DFT results

crystal & space group & system & method & distance from the O atom to its nearest neighbour, Al (charge +1) [Å] & displacement of the O atom from the lattice site (charge +1) [Å] & distance from the O atom to its nearest neighbour, Al (charge -1) [Å] & displacement of the O atom from the lattice site (charge -1) [Å] \\
\hline
ordered AlSb₀.₇₅As₀.₂₅ & P4̄3m & oxygen at the antimony position, an ordered alloy & DD-RSH-CAM & 1.91 & 0.66 & 1.72 & 1.18 \\